Computed values

bare TiN(100), Cl atom (bonded to In, and to Ti of the surface; one of 3 alike) of intact adsorbed InCl3, coverage 0.86 per nm²; RPBE ΔSCF on r²SCAN+rVV10 geometries (remark: not checked against measurements; partly dissociated, with a bond stretched by over 18%); core-level Cl 2p3/2 binding-energy shift (relative to Cl bonded to In in gaseous InCl3, after adding the adsorbate-free surface's work function): -4.76 eV
(101) surface of α-cristobalite SiO₂ with 4.9 Q³ silanols/nm², band of the symmetric N-C stretch of CH3 bonded to N (2 modes per cell) at the reacting site after the step O-Mo(NMe2)3* → O-MoH(NMe2)2* + MeN=CH2 (earlier: Mo(NMe2)4 binds at O-H and loses NMe2 as HNMe2), 1.6 nm² cell; r²SCAN+rVV10 (remark: the product may have lower forms); mean length of the stretching bonds: 1.459 Å; Cartesian force constant between the bond's two atoms (along the bond): 18.4 eV/Å²; share of the named motion in the band: 67 %
NbSi₂ [No. 180], Al solute, rich limits set by the pure elements or spontaneous vacancies, ignoring other compounds; DFT-r2SCAN (remark: not checked against measurements); equilibrium activation energy of diffusion as an interstitial, from its most stable site (Nb-rich): 4.73 eV; equilibrium activation energy of diffusion as an interstitial, from its most stable site (Si-rich): 3.93 eV
In-Zn-O in the amorphous phase (In:Zn at. ratio 5:1), O atom (bonded to 3 In; 3.68 Å from the defect) at interstitial H (charge -1; as H on metal; nearest metals In at 1.9 Å, In at 1.9 Å, In at 2.3 Å, In at 3.0 Å and Zn at 3.6 Å); DFT-r2SCAN (remark: not checked against measurements; a learned potential made the glass; usually not the lowest form at this charge; without the cell's charged background, about 0.2 eV higher per unit of positive charge; with the core hole its sign may differ); initial-state O 1s binding-energy shift (relative to its element's mean in the defect-free film): -0.21 eV; initial-state O 1s binding-energy shift (relative to the same atom without the defect): 0.09 eV
Mo [No. 229], freestanding 4.91 nm thick membrane with (110) surface orientation, made, 22 atomic layers, 300 K, current along [1-1-1]; RPBE on rescaled r²SCAN geometries (remark: not checked against measurements); ballistic conductance per width: 78.1 G₀/nm; ballistic conductance per cross-sectional area: 1.23 ×10¹⁵ S/m²; ratio to the bulk's ballistic conductance per area: 1.00; ratio to the bulk's conductivity (at the same constant relaxation time): 0.906
reaction CH3OH* → CH3* + OH* on Rh(211) precovered with 1.7 (MeCp) per nm², 1.78 nm² cell; RPBE//rev-vdW-DF2 (remark: not checked against measurements; the layer has a lower arrangement that the search missed); reaction energy (each species adsorbed separately): -1.08 eV
Ta [Im-3m], S on Ta's site at the 1/2⟨111⟩ screw dislocation, Burgers vector 1/2⟨111⟩, line along ⟨111⟩, one defect per 8.5 Å of line; DFT-PBEsol (remark: the same calculation in r2SCAN missed its lab check); binding energy to the dislocation (positive if they attract): 0.99 eV
amorphous In-Ga-Zn-O (In:Ga:Zn = 3:1:1), O atom (bonded to 1 In and 2 Ga; 3.02 Å from the defect) at an O vacancy with one H 2.9 Å away (charge -1; as H on metal; the missing O was bonded to 2 In, 1 Ga and 1 Zn; the metals nearest to the vacant site are In at 1.4 Å, Ga at 1.7 Å, In at 2.5 Å, Zn at 2.5 Å and In at 3.6 Å); DFT-r2SCAN (remark: such values missed their lab check; a learned potential made the glass; metals trap two of the electrons, and in HSE06 such forms are almost never as stable as charge +1); quadrupole coupling C_Q of ¹⁷O: 4.98 MHz; field-gradient asymmetry η: 0.36
bilayer of H-WSeTe (Se-W-Te from the bottom) on H-WSeTe (Te-W-Se from the bottom) in AbA CbC stacking, sites lettered from the bottom, anions in capitals; optB86b-vdW (remark: not checked against measurements); interlayer shear mode of rigid layers: 12.0 cm-1; interlayer breathing mode of rigid layers: 22.2 cm-1
aqueous-phase oxidation of the Ge-Ge bond of Ge(GeH₃)₂(OH)-GeH₃ (Ge cluster model) by H₂O₂ + HCl, 3 further explicit waters, etchant at 1 mol/L, its parts already together, one-step oxidation; LC-ωPBE-D3(BJ)/SMD//B3LYP-D4 (remark: this method missed its lab check); Gibbs energy of the reactant complex relative to the separated reactants (25 °C): -0.2 kJ/mol; Gibbs energy of the transition state relative to the separated reactants (2 Ge-O bonds form, Ge-Ge breaks and O-O breaks, 25 °C): 143.8 kJ/mol; Gibbs energy of the product complex relative to the separated reactants (25 °C): -364.2 kJ/mol
Ru(0001) (clean surface), C atom (bonded to O and Co) of intact adsorbed Co(CO)3(NO), coverage 0.99 per nm²; r²SCAN+rVV10 (remark: partly dissociated, with a bond stretched by over 18%); bond length C-O: 1.14 Å; bond length C-Co: 1.75 Å; height above the adsorbate-free surface's top heavy atom: 3.8 Å
monoclinic HfO₂, cobalt-on-hafnium substitution, charge -2, 3 unpaired electrons, no free-carrier scattering, 1e20 defects/cm³; PBEsol (partly with r²SCAN force constants) + T-matrix and Boltzmann transport (remark: the same calculation in r2SCAN missed its lab check on dopants that give free carriers; the defect's scattering is probably a little low; leaves out scattering by the defect's spin or reorientation; the host's anharmonic force constants fit less well than usual); mean phonon-defect scattering rate (1.5 THz): 5.3 ns⁻¹; mean phonon-defect scattering rate (2 THz): 19 ns⁻¹; mean phonon-defect scattering rate (3 THz): 56 ns⁻¹; mean phonon-defect scattering rate (4 THz): 61 ns⁻¹; mean phonon-defect scattering rate (6 THz): 52 ns⁻¹; mean phonon-defect scattering rate (8 THz): 78 ns⁻¹
Ge vacancy near the interface of pseudomorphic Si on Si0.75Ge0.25(001), 7.5 Å into the Si0.75Ge0.25 from interface 1, at a site bonded to 2 Ge + 2 Si; DFT-HSE06 (remark: one site in one model); net spin moment (charge state +2): 0.00 μB; shortest distance across the vacancy, Si-Ge (charge state +2): 3.85 Å
H₃PO₄-mediated Ge–O bond scission in the SiGe model cluster Ge(SiH₃)₃-OH in water, 3 further explicit waters, etchant at 1 mol/L, an alternative to the lowest path found, associative path; LC-ωPBE-D3(BJ)/SMD//B3LYP-D4 (remark: this method missed its lab check; rough, as a constrained structure stands in for a saddle); Gibbs energy barrier at 25 °C (largest rise from the reactants or any minimum reached first): 46.2 kJ/mol
the gas-phase ligand exchange Sc(CH3)2Cl + Al(CH3)3 → Sc(CH3)3 + Al(CH3)2Cl; collision-limit rate theory on ωB97M-V//ωB97X-D3(BJ) (remark: not checked against measurements; no saddle was found, and the real rate may be far lower; the pair may be trapped as a complex); log10 of an upper bound on the rate constant in cm³ molecule⁻¹ s⁻¹ (100 °C, high-pressure limit): -17.8; log10 of an upper bound on the rate constant in cm³ molecule⁻¹ s⁻¹ (200 °C, high-pressure limit): -15.8; log10 of an upper bound on the rate constant in cm³ molecule⁻¹ s⁻¹ (300 °C, high-pressure limit): -14.5; log10 of an upper bound on the rate constant in cm³ molecule⁻¹ s⁻¹ (400 °C, high-pressure limit): -13.6
perovskite BaTiO₃ with 1 La and 1 Li both substituting for Ba per 8 formula units, lowest arrangement found, stress-free, space group P4mm, pseudocubic axes a ≤ b ≤ c; DFT (LDA) (remark: the same calculation in r2SCAN+rVV10 missed its lab check; the cell is polar, so this may be a frozen ferroelectric's response); soft-mode frequency along a: 71 cm-1; soft-mode frequency along b: 71 cm-1; soft-mode frequency along c: 80 cm-1; soft-mode share of the ionic permittivity along a: 0.76; soft-mode share of the ionic permittivity along b: 0.76; soft-mode share of the ionic permittivity along c: 0.18
bixbyite In₂O₃, lead-on-indium substitution, C2-symmetric In site, charge +1, no free-carrier scattering, 1e20 defects/cm³; HSE06 (partly with r²SCAN force constants) + T-matrix and Boltzmann transport (remark: the same calculation in r2SCAN missed its lab check on dopants that give free carriers; the defect's scattering is probably a little low); lattice thermal conductivity at 300 K (free paths limited by boundaries to 20 nm): 3.61 W/(m K); lattice thermal conductivity at 300 K (free paths limited by boundaries to 100 nm): 5.83 W/(m K); lattice thermal conductivity at 300 K (free paths limited by boundaries to 1000 nm): 9.56 W/(m K)
gas-phase dissociative electron attachment e⁻ + InMe(NEt2) → InMe + NEt2⁻; CCSD(T)//ωB97X-D3(BJ) (remark: not checked against measurements); thermochemical threshold energy at 0 K: 0.36 eV
dissociation of adsorbed Si₃H₈ into SiH₃SiH₂SiH₂* and H* on Si-terminated Mo₃Si(110) bearing 3.7 PF₃ per nm², 1.35 nm² cell; r²SCAN+rVV10//rev-vdW-DF2 (remark: the same calculation in rev-vdW-DF2 missed its lab check on clean surfaces' barriers; the layer rearranges into a higher form than its reference, and a lower one may exist); activation barrier from the adsorbed reactant: 0.14 eV; reverse activation barrier from the separately adsorbed products: 0.37 eV; energy of the transition state relative to the gas-phase reactant: -1.43 eV; energy of the transition state less that on the clean surface, both relative to the gas: 0.63 eV
monoclinic ZrO2 [P21/c], Sc on Zr's site, charge 0, spin 1/2, about C1 symmetry, nucleus: Zr with 7 O at 2.04 to 2.24 Å, 2.17 Å from the atom with the most spin; PBEsol on HSE06 geometries (remark: a lower, rearranged state exists); quadrupole coupling eQVzz/h of ⁹¹Zr: 6.80 MHz; net spin on the atom (in its Voronoi cell): -0.012 electrons
gas-phase ion-pair formation e⁻ + Pt(CO)2(PMe3) → Pt(CO)2⁻ + PMe3⁺ + e⁻; ωB97M-V//ωB97X-D3(BJ) (remark: not checked against measurements); thermochemical threshold energy at 0 K: 8.36 eV
In-Zn-O in the amorphous phase (In:Zn at. ratio 1:5), Zn atom (bonded to 3 O; to 4 O without the defect; 1.73 Å from the defect) at an O vacancy (charge 0; the missing O was bonded to 4 Zn; nearest metals Zn at 1.6 Å, Zn at 1.7 Å, Zn at 1.8 Å, Zn at 2.0 Å and Zn at 3.4 Å); HSE06 on r²SCAN geometries (remark: such values missed their lab check; a learned potential made the glass; the sign means little, as η is near 1); quadrupole coupling C_Q of ⁶⁷Zn: -17.3 MHz
Ge(111), with one F on each top Ge atom, etch step (*Ge)3GeF + H2O(g) + H2O(g) → (*Ge)3Ge(OH) + HF(g) + H2O(g) (H2O replacing F, with a second H2O as the proton's relay), 1.25 nm² cell; ωB97M-V//r²SCAN+rVV10 with a CCSD(T) cluster correction (remark: not checked against measurements); co-adsorption energy of both molecules before reaction (negative if bound): -0.94 eV; reaction energy (from the separated reactants to the separated products): 0.06 eV; reaction energy (from the separated reactants to the adsorbed products, before desorption): -1.02 eV; desorption energy of both gaseous products: 1.09 eV
Ir(111) (clean surface), C atom (in C5H5Mg; bonded to H, 2 C and Mg; one of 5 alike) of reacted MgCp2 (split into C5H5Mg (on Ir) and C5H5 (on Ir)), coverage 0.98 per nm²; r²SCAN on r²SCAN+rVV10 geometries (remark: other products may be lower; a charge-transfer final state, so the main line may lie higher); Bader charge of C (with the core hole, counting its charge): -1.29 e; adsorbate's gain of Bader electrons with the core hole (which overstates the charge transfer): 0.52